Relaxed structures from a DFT study of a Si vacancy near the interface of pseudomorphic Si0.5Ge0.5 on Si(001)

They can include metastable forms and reference structures, such as a clean host or a free molecule. Learned potentials proposed many of the starting structures, and made any amorphous part.

A periodic cell (Ge60Si179, charge -3, net moment 1 μB), relaxed in r2SCAN:
239
Lattice="12.174 0 0 0 12.174 0 0 0 33.1968" pbc="T T T"
Ge 7.911 0.598 0.67
Si 11.591 1.82 0.661
Si 3.041 3.023 0.717
Si 6.669 4.263 0.65
Ge 10.345 5.473 0.654
Ge 1.831 6.673 0.706
Si 5.464 7.966 0.672
Ge 9.115 9.166 0.684
Ge 0.628 10.311 0.687
Si 4.265 11.573 0.714
Ge 6.071 6.107 2.038
Ge 0.026 0.022 2.1
Si 3.65 1.209 2.103
Ge 7.247 2.453 2.093
Ge 10.996 3.629 2.089
Si 2.411 4.817 2.102
Ge 9.783 7.32 2.117
Si 1.226 8.499 2.118
Si 4.893 9.763 2.086
Si 8.48 10.965 2.112
Si 1.862 0.617 3.509
Si 5.444 1.793 3.508
Ge 9.123 3.044 3.511
Si 0.624 4.259 3.514
Ge 4.227 5.476 3.492
Ge 7.896 6.73 3.516
Si 11.632 7.882 3.512
Ge 3.057 9.151 3.503
Si 6.683 10.366 3.501
Ge 10.318 11.559 3.498
Si 6.08 0 4.894
Ge 1.22 2.429 4.94
Ge 4.861 3.619 4.938
Si 0.02 6.066 4.882
Si 3.645 7.306 4.896
Si 7.284 8.565 4.888
Ge 10.991 9.704 4.901
Si 2.466 11.006 4.9
Ge 9.722 1.213 4.984
Ge 8.493 4.874 4.958
Si 7.848 0.617 6.325
Ge 10.39 5.481 6.346
Ge 1.841 6.662 6.309
Ge 5.473 7.906 6.286
Ge 9.119 9.092 6.321
Ge 0.644 10.422 6.332
Si 4.268 11.6 6.275
Si 11.572 1.818 6.374
Si 3.034 3.058 6.362
Si 6.684 4.221 6.353
Ge 3.657 1.217 7.745
Si 7.261 2.415 7.717
Si 10.987 3.628 7.727
Si 2.461 4.851 7.749
Ge 1.201 8.525 7.738
Ge 4.852 9.78 7.701
Ge 8.549 10.99 7.725
Si 0.006 0.041 7.786
Ge 6.081 6.053 7.754
Si 9.716 7.281 7.76
Si 5.484 1.867 9.149
Ge 9.126 3.018 9.082
Si 7.92 6.695 9.129
Si 10.381 11.551 9.145
Si 1.82 0.624 9.165
Ge 0.626 4.242 9.16
Si 4.244 5.444 9.155
Ge 11.524 7.905 9.185
Ge 3.034 9.155 9.182
Ge 6.699 10.37 9.156
Si 4.834 3.641 10.543
Ge 8.513 4.871 10.526
Si 2.404 11.001 10.542
Ge 6.107 0.065 10.584
Ge 9.736 1.184 10.559
Si 1.264 2.419 10.576
Si 0.033 6.079 10.57
Ge 3.66 7.264 10.587
Ge 7.312 8.498 10.576
Si 10.914 9.756 10.561
Ge 0.587 10.367 11.945
Si 7.935 0.622 12.022
Ge 11.605 1.809 11.979
Si 3.051 3.051 11.967
Ge 6.667 4.222 11.969
Ge 10.37 5.494 11.957
Si 1.821 6.638 11.976
Si 5.489 7.884 11.982
Si 9.125 9.187 11.971
Ge 4.215 11.605 11.964
Si 3.646 1.261 13.367
Si 7.333 2.424 13.395
Ge 10.959 3.655 13.423
Si 2.433 4.848 13.377
Ge 6.055 6.077 13.429
Ge 9.691 7.344 13.379
Ge 1.219 8.485 13.352
Ge 4.888 9.727 13.356
Si 8.56 10.984 13.373
Si 12.159 12.155 13.399
Ge 1.827 0.618 14.76
Ge 5.478 1.833 14.793
Si 9.104 3.064 14.796
Si 0.638 4.275 14.777
Si 4.21 5.449 14.815
Si 7.907 6.667 14.809
Ge 11.543 7.949 14.82
Ge 3.062 9.078 14.81
Ge 6.735 10.379 14.79
Si 10.359 11.563 14.776
Si 6.079 0.005 16.216
Ge 9.733 1.224 16.188
Ge 1.22 2.468 16.214
Si 4.857 3.666 16.205
Si 8.52 4.865 16.185
Ge 0.014 6.07 16.213
Si 3.651 7.249 16.217
Ge 7.316 8.494 16.22
Si 10.946 9.789 16.208
Ge 2.438 10.951 16.222
Si 7.89 0.602 17.584
Si 11.563 1.842 17.616
Si 3.069 3.048 17.611
Si 6.692 4.27 17.553
Si 10.326 5.462 17.585
Si 1.846 6.7 17.613
Si 5.449 7.895 17.594
Si 9.162 9.14 17.598
Si 0.58 10.352 17.601
Si 4.283 11.568 17.602
Si 7.297 2.443 18.929
Si 6.087 6.077 18.944
Si 8.519 10.959 18.949
Si 12.169 0.006 18.965
Si 3.639 1.201 18.973
Si 10.965 3.672 18.976
Si 2.443 4.87 18.971
Si 9.771 7.303 18.952
Si 1.212 8.527 18.963
Si 4.845 9.728 18.958
Si 5.478 1.827 20.304
Si 9.123 3.049 20.302
Si 4.266 5.488 20.323
Si 7.923 6.7 20.287
Si 11.581 7.91 20.348
Si 3.026 9.131 20.345
Si 6.688 10.338 20.294
Si 10.345 11.557 20.32
Si 1.817 0.561 20.356
Si 0.617 4.311 20.358
Si 9.73 1.219 21.66
Si 1.215 2.435 21.661
Si 4.873 3.652 21.665
Si 8.544 4.885 21.66
Si 3.618 7.289 21.703
Si 7.305 8.518 21.651
Si 10.99 9.754 21.705
Si 6.063 12.16 21.658
Si 0.105 6.161 21.776
Si 2.332 10.882 21.774
Si 7.898 0.599 23.009
Si 11.56 1.824 23.019
Si 3.042 3.048 23.021
Si 6.709 4.27 23.011
Si 10.376 5.518 23.017
Si 5.481 7.913 22.996
Si 9.127 9.129 22.997
Si 4.234 11.528 23.015
Si 1.865 6.926 23.241
Si 0.574 10.119 23.247
Si 2.444 4.913 24.333
Si 12.159 12.133 24.335
Si 3.64 1.2 24.357
Si 7.304 2.434 24.363
Si 10.966 3.671 24.36
Si 6.092 6.093 24.366
Si 9.786 7.346 24.386
Si 4.82 9.696 24.381
Si 8.512 10.949 24.365
Si 11.743 8.09 25.49
Si 2.853 8.961 25.475
Si 1.804 0.582 25.703
Si 5.471 1.815 25.71
Si 9.136 3.053 25.713
Si 0.627 4.297 25.705
Si 4.265 5.466 25.72
Si 7.934 6.709 25.703
Si 6.671 10.33 25.701
Si 10.339 11.578 25.723
Si 2.418 10.838 26.944
Si 1.218 2.44 27.046
Si 0.012 6.213 26.953
Si 3.638 7.335 27.007
Si 10.96 9.714 27.021
Si 9.728 1.225 27.075
Si 4.88 3.643 27.07
Si 8.532 4.884 27.067
Si 7.301 8.52 27.069
Si 6.073 12.155 27.061
Si 7.897 0.606 28.424
Si 11.572 1.835 28.418
Si 3.042 3.041 28.418
Si 6.705 4.258 28.428
Si 10.393 5.52 28.369
Si 1.827 6.71 28.381
Si 5.458 7.901 28.397
Si 9.137 9.138 28.408
Si 0.61 10.347 28.376
Si 4.211 11.524 28.361
Si 3.643 1.19 29.749
Si 7.298 2.428 29.791
Si 10.967 3.679 29.755
Si 2.432 4.885 29.759
Si 6.076 6.087 29.773
Si 9.736 7.306 29.765
Si 1.218 8.532 29.755
Si 4.86 9.731 29.751
Si 8.519 10.956 29.779
Si 0.018 12.169 29.76
Si 1.835 0.603 31.143
Si 5.454 1.817 31.136
Si 9.142 3.048 31.126
Si 0.621 4.26 31.13
Si 4.253 5.48 31.143
Si 7.904 6.695 31.13
Si 11.566 7.922 31.117
Si 3.044 9.131 31.129
Si 6.677 10.349 31.123
Si 10.362 11.574 31.121
Si 9.774 1.225 32.49
Si 1.236 2.436 32.507
Si 4.839 3.643 32.509
Si 8.486 4.856 32.483
Si 0.006 6.094 32.465
Si 3.666 7.319 32.5
Si 7.276 8.523 32.486
Si 10.958 9.746 32.475
Si 2.473 10.956 32.507
Si 6.053 12.162 32.494

A periodic cell (Ge60Si179, charge -2), relaxed in r2SCAN:
239
Lattice="12.174 0 0 0 12.174 0 0 0 33.1968" pbc="T T T"
Ge 7.941 0.62 0.665
Si 11.611 1.829 0.662
Si 3.068 3.038 0.722
Si 6.709 4.284 0.654
Ge 10.373 5.485 0.653
Ge 1.859 6.682 0.701
Si 5.5 7.978 0.663
Ge 9.145 9.174 0.685
Ge 0.656 10.319 0.683
Si 4.306 11.582 0.698
Ge 6.097 6.123 2.038
Ge 0.043 0.027 2.097
Si 3.676 1.213 2.094
Ge 7.27 2.466 2.094
Ge 11.013 3.638 2.089
Si 2.431 4.829 2.104
Ge 9.804 7.327 2.119
Si 1.247 8.505 2.113
Si 4.918 9.772 2.078
Si 8.503 10.978 2.105
Si 1.881 0.62 3.501
Si 5.461 1.803 3.506
Ge 9.142 3.05 3.514
Si 0.64 4.266 3.514
Ge 4.248 5.488 3.489
Ge 7.916 6.739 3.518
Si 11.651 7.887 3.511
Ge 3.077 9.158 3.495
Si 6.702 10.376 3.497
Ge 10.335 11.564 3.498
Si 6.089 0.006 4.893
Ge 1.232 2.43 4.935
Ge 4.869 3.626 4.935
Si 0.03 6.07 4.885
Si 3.657 7.313 4.894
Si 7.296 8.572 4.889
Ge 10.999 9.706 4.901
Si 2.475 11.009 4.897
Ge 9.732 1.216 4.985
Ge 8.502 4.878 4.959
Si 7.854 0.621 6.326
Ge 10.397 5.481 6.346
Ge 1.85 6.666 6.308
Ge 5.481 7.912 6.286
Ge 9.127 9.095 6.321
Ge 0.65 10.423 6.33
Si 4.271 11.603 6.274
Si 11.58 1.819 6.371
Si 3.041 3.061 6.36
Si 6.689 4.224 6.351
Ge 3.653 1.218 7.744
Si 7.259 2.416 7.718
Si 10.987 3.626 7.726
Si 2.459 4.852 7.748
Ge 1.2 8.525 7.737
Ge 4.849 9.781 7.7
Ge 8.545 10.989 7.725
Si 0.004 0.039 7.785
Ge 6.079 6.054 7.752
Si 9.716 7.28 7.759
Ge 9.123 3.015 9.084
Si 7.915 6.691 9.128
Si 10.374 11.549 9.146
Si 1.813 0.621 9.165
Si 5.478 1.864 9.15
Ge 0.622 4.24 9.161
Si 4.24 5.443 9.154
Ge 11.52 7.903 9.185
Ge 3.03 9.153 9.181
Ge 6.694 10.367 9.155
Si 4.821 3.638 10.544
Ge 8.5 4.867 10.527
Si 2.39 10.996 10.543
Ge 6.094 0.059 10.583
Ge 9.723 1.179 10.56
Si 1.25 2.415 10.581
Si 0.019 6.074 10.572
Ge 3.646 7.26 10.587
Ge 7.297 8.491 10.573
Si 10.901 9.75 10.562
Ge 0.571 10.362 11.945
Si 7.918 0.613 12.021
Ge 11.585 1.805 11.983
Si 3.035 3.045 11.97
Ge 6.65 4.215 11.969
Ge 10.353 5.488 11.96
Si 1.805 6.634 11.977
Si 5.472 7.875 11.981
Si 9.106 9.176 11.97
Ge 4.2 11.598 11.962
Si 3.623 1.251 13.367
Si 7.308 2.413 13.396
Ge 10.93 3.649 13.43
Si 2.409 4.842 13.379
Ge 6.029 6.066 13.431
Ge 9.663 7.333 13.384
Ge 1.193 8.478 13.353
Ge 4.862 9.717 13.353
Si 8.532 10.97 13.373
Si 12.136 12.147 13.4
Ge 1.802 0.608 14.761
Ge 5.453 1.818 14.797
Si 9.068 3.057 14.804
Si 0.611 4.267 14.781
Si 4.183 5.436 14.821
Si 7.874 6.656 14.815
Ge 11.515 7.939 14.821
Ge 3.036 9.069 14.809
Ge 6.703 10.366 14.791
Si 10.33 11.547 14.771
Ge 9.693 1.203 16.178
Ge 1.19 2.457 16.213
Si 4.825 3.647 16.21
Si 8.468 4.856 16.201
Ge 12.149 6.059 16.217
Si 3.617 7.239 16.219
Ge 7.272 8.482 16.226
Si 10.909 9.775 16.209
Ge 2.406 10.938 16.222
Si 6.041 12.159 16.22
Si 7.85 0.586 17.58
Si 11.524 1.817 17.593
Si 3.04 3.022 17.616
Si 6.636 4.264 17.583
Si 10.28 5.45 17.587
Si 1.81 6.686 17.611
Si 5.405 7.883 17.608
Si 9.118 9.13 17.596
Si 0.546 10.336 17.598
Si 4.243 11.547 17.613
Si 7.253 2.419 18.933
Si 10.907 3.634 18.948
Si 3.6 1.174 18.991
Si 2.412 4.852 18.961
Si 6.012 6.075 18.985
Si 9.707 7.292 18.953
Si 1.167 8.509 18.963
Si 4.798 9.71 18.98
Si 8.471 10.946 18.95
Si 12.132 12.167 18.955
Si 5.44 1.806 20.318
Si 9.078 3.027 20.3
Si 0.575 4.241 20.292
Si 7.861 6.693 20.309
Si 11.526 7.889 20.332
Si 6.644 10.325 20.31
Si 10.304 11.558 20.302
Si 1.767 0.531 20.372
Si 4.176 5.495 20.382
Si 2.967 9.108 20.368
Si 9.697 1.208 21.664
Si 1.186 2.417 21.656
Si 4.84 3.641 21.672
Si 8.492 4.861 21.656
Si 12.167 6.051 21.673
Si 7.231 8.509 21.683
Si 10.908 9.743 21.67
Si 6.024 12.141 21.682
Si 3.481 7.296 21.796
Si 2.286 10.852 21.802
Si 7.873 0.583 23.023
Si 11.535 1.831 23.015
Si 3.022 3.023 23.017
Si 6.676 4.263 23.018
Si 10.319 5.495 22.998
Si 5.394 7.904 23.042
Si 9.087 9.099 23.005
Si 4.186 11.509 23.046
Si 1.605 6.772 23.238
Si 0.451 10.144 23.241
Si 2.446 4.869 24.348
Si 10.03 7.406 24.346
Si 3.627 1.197 24.375
Si 7.303 2.435 24.368
Si 10.974 3.68 24.361
Si 6.154 6.116 24.378
Si 4.692 9.672 24.436
Si 8.482 10.928 24.377
Si 12.125 12.162 24.353
Si 0.297 8.216 25.044
Si 8.085 6.761 25.65
Si 1.798 0.582 25.724
Si 5.472 1.824 25.718
Si 9.148 3.061 25.712
Si 0.645 4.275 25.733
Si 4.292 5.501 25.712
Si 2.746 9.027 25.737
Si 6.619 10.316 25.712
Si 10.328 11.564 25.742
Si 0.146 6.293 26.846
Si 11.17 9.663 26.853
Si 8.589 4.924 27.041
Si 7.38 8.528 27.046
Si 9.751 1.237 27.075
Si 1.237 2.434 27.069
Si 4.901 3.671 27.066
Si 3.686 7.332 27.078
Si 2.456 10.939 27.081
Si 6.101 12.172 27.07
Si 10.487 5.585 28.287
Si 9.289 9.143 28.293
Si 7.933 0.618 28.423
Si 11.591 1.844 28.43
Si 3.072 3.055 28.425
Si 6.752 4.286 28.405
Si 1.865 6.692 28.413
Si 5.542 7.914 28.399
Si 0.614 10.383 28.412
Si 4.279 11.575 28.425
Si 11.014 3.731 29.715
Si 9.794 7.33 29.718
Si 8.602 10.941 29.718
Si 0.036 0.021 29.793
Si 3.683 1.23 29.786
Si 7.335 2.453 29.778
Si 2.47 4.885 29.788
Si 6.122 6.094 29.776
Si 1.253 8.546 29.754
Si 4.915 9.738 29.759
Si 5.502 1.849 31.148
Si 9.186 3.084 31.097
Si 0.648 4.268 31.135
Si 7.961 6.715 31.105
Si 11.599 7.934 31.11
Si 3.083 9.141 31.124
Si 6.753 10.352 31.095
Si 10.382 11.588 31.128
Si 1.865 0.622 31.158
Si 4.298 5.489 31.15
Si 9.798 1.254 32.477
Si 1.26 2.449 32.52
Si 4.878 3.661 32.527
Si 8.524 4.877 32.471
Si 0.033 6.108 32.464
Si 3.698 7.33 32.5
Si 7.321 8.532 32.475
Si 10.985 9.756 32.474
Si 2.507 10.964 32.505
Si 6.105 12.168 32.473

A periodic cell (Ge60Si179, charge -2), relaxed in r2SCAN:
239
Lattice="12.174 0 0 0 12.174 0 0 0 33.1968" pbc="T T T"
Ge 10.328 5.504 0.643
Ge 7.904 0.628 0.668
Si 11.58 1.854 0.654
Si 3.03 3.055 0.715
Si 6.659 4.296 0.655
Ge 1.823 6.699 0.703
Si 5.455 7.992 0.676
Ge 9.109 9.19 0.685
Ge 0.619 10.339 0.686
Si 4.256 11.6 0.716
Ge 6.065 6.135 2.044
Ge 0.015 0.051 2.094
Si 3.64 1.236 2.1
Ge 7.238 2.478 2.092
Ge 10.982 3.659 2.083
Si 2.402 4.843 2.103
Ge 9.778 7.343 2.117
Si 1.219 8.523 2.115
Si 4.885 9.788 2.087
Si 8.474 10.99 2.109
Si 1.854 0.633 3.505
Si 5.437 1.81 3.508
Ge 9.117 3.06 3.509
Si 0.614 4.277 3.511
Ge 4.222 5.493 3.493
Ge 7.894 6.747 3.518
Si 11.629 7.897 3.511
Ge 3.051 9.166 3.503
Si 6.678 10.383 3.501
Ge 10.313 11.576 3.496
Si 6.074 0.013 4.895
Ge 1.215 2.444 4.937
Ge 4.856 3.634 4.938
Si 0.017 6.08 4.885
Si 3.642 7.319 4.898
Si 7.282 8.579 4.891
Ge 10.986 9.718 4.9
Si 2.46 11.02 4.899
Ge 9.717 1.228 4.983
Ge 8.49 4.887 4.959
Si 7.846 0.624 6.325
Ge 10.39 5.483 6.346
Ge 1.841 6.666 6.312
Ge 5.472 7.911 6.287
Ge 9.119 9.097 6.321
Ge 0.641 10.425 6.332
Si 4.262 11.604 6.276
Si 11.57 1.823 6.372
Si 3.032 3.062 6.361
Si 6.682 4.226 6.352
Ge 3.655 1.22 7.745
Si 7.261 2.419 7.719
Si 10.989 3.63 7.729
Ge 1.201 8.527 7.739
Ge 4.849 9.781 7.702
Ge 8.546 10.992 7.725
Si 0.005 0.043 7.784
Si 2.462 4.853 7.75
Ge 6.081 6.056 7.755
Si 9.718 7.283 7.76
Ge 9.129 3.012 9.085
Si 7.923 6.689 9.13
Si 10.381 11.545 9.144
Si 1.821 0.615 9.164
Si 5.485 1.86 9.151
Ge 0.632 4.233 9.163
Si 4.248 5.438 9.158
Ge 11.528 7.896 9.187
Ge 3.036 9.146 9.185
Ge 6.699 10.362 9.156
Si 4.839 3.633 10.548
Ge 8.518 4.864 10.529
Si 2.405 10.991 10.544
Ge 6.108 0.054 10.583
Ge 9.741 1.176 10.558
Si 1.272 2.407 10.582
Si 0.039 6.067 10.572
Ge 3.662 7.254 10.592
Ge 7.313 8.488 10.575
Si 10.918 9.747 10.56
Ge 0.591 10.348 11.946
Si 7.94 0.603 12.017
Ge 11.611 1.79 11.98
Si 3.062 3.029 11.976
Ge 6.675 4.205 11.971
Ge 10.38 5.473 11.959
Si 1.827 6.618 11.984
Si 5.494 7.865 11.985
Si 9.129 9.168 11.968
Ge 4.219 11.587 11.965
Si 3.66 1.236 13.378
Si 7.343 2.402 13.394
Ge 10.969 3.632 13.427
Si 2.441 4.823 13.386
Ge 6.06 6.055 13.434
Ge 9.701 7.324 13.375
Ge 1.223 8.466 13.355
Ge 4.89 9.709 13.358
Si 8.565 10.963 13.37
Si 12.166 12.135 13.4
Ge 1.836 0.587 14.764
Ge 5.502 1.8 14.805
Si 9.116 3.026 14.799
Si 0.647 4.239 14.79
Si 4.22 5.411 14.826
Si 7.92 6.641 14.803
Ge 11.551 7.921 14.822
Ge 3.069 9.05 14.814
Ge 6.742 10.358 14.787
Si 10.366 11.531 14.773
Ge 9.745 1.181 16.193
Ge 1.225 2.424 16.23
Si 4.866 3.621 16.221
Si 8.526 4.832 16.175
Ge 0.02 6.039 16.215
Si 3.659 7.217 16.219
Ge 7.329 8.472 16.205
Si 10.958 9.761 16.21
Ge 2.449 10.923 16.227
Si 6.114 12.149 16.236
Si 7.933 0.548 17.623
Si 11.572 1.768 17.63
Si 3.077 2.984 17.63
Si 6.711 4.231 17.555
Si 10.327 5.42 17.577
Si 1.852 6.663 17.615
Si 5.469 7.865 17.578
Si 9.166 9.114 17.591
Si 0.594 10.316 17.607
Si 4.301 11.543 17.597
Si 7.317 2.406 18.938
Si 6.099 6.047 18.933
Si 9.756 7.269 18.925
Si 4.883 9.705 18.929
Si 3.639 1.134 19.014
Si 10.954 3.608 18.951
Si 2.447 4.82 18.963
Si 1.224 8.491 18.965
Si 8.592 10.906 19.011
Si 0.018 12.117 19.011
Si 5.49 1.807 20.304
Si 9.145 2.987 20.322
Si 0.612 4.192 20.313
Si 4.277 5.454 20.301
Si 7.923 6.673 20.288
Si 11.557 7.865 20.311
Si 3.067 9.129 20.305
Si 6.708 10.318 20.293
Si 1.833 0.445 20.435
Si 10.444 11.43 20.438
Si 0.033 6.046 21.643
Si 3.632 7.283 21.632
Si 6.105 12.159 21.65
Si 9.786 1.152 21.684
Si 1.222 2.359 21.676
Si 4.87 3.637 21.659
Si 8.539 4.845 21.654
Si 7.298 8.499 21.653
Si 11.152 9.593 21.871
Si 2.359 10.738 21.879
Si 7.928 0.588 23.014
Si 3.011 3.118 23.013
Si 6.695 4.269 23.007
Si 10.372 5.446 23.006
Si 1.725 6.987 22.983
Si 5.447 7.937 22.994
Si 9.138 9.093 22.986
Si 4.26 11.583 22.986
Si 11.625 1.66 23.07
Si 0.91 9.443 23.679
Si 3.625 1.255 24.349
Si 10.984 3.585 24.346
Si 2.371 5.043 24.287
Si 6.066 6.113 24.349
Si 7.306 2.435 24.356
Si 9.739 7.294 24.37
Si 4.862 9.782 24.369
Si 8.55 10.937 24.365
Si 0.099 11.889 24.375
Si 11.636 8.145 25.483
Si 2.843 9.283 25.478
Si 1.793 0.656 25.715
Si 5.457 1.861 25.701
Si 9.132 3.063 25.71
Si 0.599 4.348 25.68
Si 4.204 5.55 25.677
Si 7.895 6.714 25.706
Si 6.7 10.371 25.706
Si 10.364 11.598 25.726
Si 12.165 6.263 26.924
Si 3.544 7.451 26.918
Si 1.211 2.514 27.041
Si 4.842 3.712 27.037
Si 2.443 11.006 27.042
Si 6.077 0.031 27.06
Si 9.729 1.246 27.071
Si 8.512 4.898 27.059
Si 7.288 8.547 27.066
Si 10.924 9.755 27.056
Si 10.368 5.571 28.349
Si 5.396 7.966 28.342
Si 7.896 0.648 28.424
Si 11.566 1.883 28.407
Si 3.032 3.096 28.414
Si 6.673 4.299 28.409
Si 1.8 6.772 28.354
Si 9.108 9.165 28.431
Si 0.598 10.395 28.387
Si 4.248 11.604 28.42
Si 10.958 3.729 29.738
Si 2.42 4.945 29.74
Si 6.034 6.142 29.733
Si 0.005 0.045 29.762
Si 3.642 1.263 29.773
Si 7.277 2.473 29.782
Si 9.716 7.337 29.773
Si 1.203 8.577 29.756
Si 4.855 9.769 29.76
Si 8.502 10.996 29.786
Si 1.826 0.643 31.144
Si 9.127 3.095 31.108
Si 0.612 4.305 31.115
Si 4.238 5.524 31.132
Si 7.867 6.733 31.112
Si 11.552 7.956 31.117
Si 3.033 9.167 31.129
Si 6.669 10.378 31.134
Si 10.349 11.614 31.121
Si 5.452 1.867 31.152
Si 6.042 0.022 32.497
Si 9.759 1.269 32.481
Si 1.225 2.478 32.5
Si 4.827 3.691 32.513
Si 8.462 4.894 32.471
Si 12.17 6.129 32.463
Si 3.656 7.354 32.501
Si 7.268 8.552 32.492
Si 10.947 9.782 32.474
Si 2.463 10.992 32.506
